Within HSE06, tetragonal CuGaGeS4 (I-4) is found to have a calculated energy band gap of 2.76 eV.
Within r2SCAN, Ag5Zn2Ga5 (C2/m) is found to have a calculated energy band gap of 0.00 eV.
Ce2UPu3N6 (C2/m) was studied in HSE06, where its calculated energy band gap equals 0.00 eV.
orthorhombic Ca5Bi2As2 (Cmce) was studied in HSE06, where its calculated energy band gap equals 0.00 eV.
Within r2SCAN, HfGa (Pbcm) is found to have a calculated energy band gap of 0.00 eV.
monoclinic MnV5O12 (C2) was studied in HSE06, where its calculated energy band gap equals 0.93 eV.
tetragonal Sr2Pb2EuCu3O8 (P4/mmm) was studied in HSE06, where its calculated energy band gap equals 1.96 eV.
tetragonal Ca5In (P4/mmm) was studied in r2SCAN, where its calculated energy band gap equals 0.00 eV.
hexagonal Y10Ge3Sb3 (P-62m) was studied in r2SCAN, where its calculated energy band gap equals 0.00 eV.
Within r2SCAN, monoclinic U2VS6 (P2_1/c) is found to have a calculated energy band gap of 0.00 eV.
monoclinic ZrTi2Te4 (C2/m) was studied in HSE06, where its calculated energy band gap equals 0.00 eV.
Within HSE06, rhombohedral nickel(III) sulfide (Ni2S3) (R-3c) is found to have a calculated energy band gap of 0.00 eV.
Within r2SCAN, Sr2AgWO6 (C2/m) is found to have a calculated energy band gap of 0.63 eV.
Within HSE06, rhombohedral Tl3CrNp3Se8 (R-3m) is found to have a calculated energy band gap of 0.00 eV.
Within HSE06, orthorhombic SrAg2F6 (Cmcm) is found to have a calculated energy band gap of 2.95 eV.
monoclinic NaSrAuSe2 (P2/c) was studied in HSE06, where its calculated energy band gap equals 2.97 eV.
Within r2SCAN, orthorhombic SrPt3Al5 (Cmcm) is found to have a calculated energy band gap of 0.00 eV.
tetragonal Rb2TlInSe4 (I-4) was studied in r²SCAN+rVV10, where its calculated energy band gap equals 1.20 eV.
trigonal AgMgVCl6 (P-31c) was studied in HSE06, where its calculated energy band gap equals 2.61 eV.
Within HSE06, triclinic C20H12N2O4Pb (P-1) is found to have a calculated energy band gap of 3.41 eV.
Within HSE06, YAlF6 (Fm-3m) is found to have a calculated energy band gap of 9.56 eV.
Within r²SCAN+rVV10, orthorhombic BaAgAmSe3 (Cmcm) is found to have a calculated energy band gap of 0.00 eV.
SrMn2O4 (Pmmn) was studied in HSE06, where its calculated energy band gap equals 3.57 eV.
monoclinic Rb3PuSb2Te6 (C2/m) was studied in HSE06, where its calculated energy band gap equals 1.90 eV.
Within r2SCAN, hexagonal Er3NiAl3Ge2 (P-62m) (remark: 4f levels left out) is found to have a calculated energy band gap of 0.00 eV.
Within HSE06, cubic K2LaAtO6 (Fm-3m) is found to have a calculated energy band gap of 2.42 eV.
Within HSE06, rhombohedral DyTlPo2 (R-3m) (remark: 4f levels left out) is found to have a calculated energy band gap of 0.77 eV.
trigonal MgRu2O6 (P321) was studied in HSE06, where its calculated energy band gap equals 1.04 eV.
Sr2Te2S5 (P-1) was studied in HSE06, where its calculated energy band gap equals 1.10 eV.
Within HSE06, monoclinic BaReN3 (C2/c) is found to have a calculated energy band gap of 2.79 eV.
Within HSE06, orthorhombic LaMg2TaN4 (Pmn2_1) is found to have a calculated energy band gap of 3.43 eV.
Within HSE06, tetragonal K3OBr (P4/mbm) is found to have a calculated energy band gap of 2.22 eV.